First-principles data

When PdMnAs (Pnma) is calculated with r2SCAN, the r²SCAN magnetocrystalline anisotropy field is 0.7 T, the dimensionless magnetic hardness from the r²SCAN meta-GGA is 0.59, the upper limit of (BH)_max in r2SCAN is 189 kJ/m³ and the magnetization μ_0M (r2SCAN) is 0.97 T.
When MnTaSb$_{2}$ (P-3m1) is calculated with r2SCAN, the r²SCAN magnetocrystalline anisotropy field is -36.4 T, the dimensionless magnetic hardness from the r²SCAN meta-GGA is 0.00, the upper limit of (BH)_max in r2SCAN is 0 kJ/m³ and the magnetization μ_0M (r2SCAN) is 0.51 T.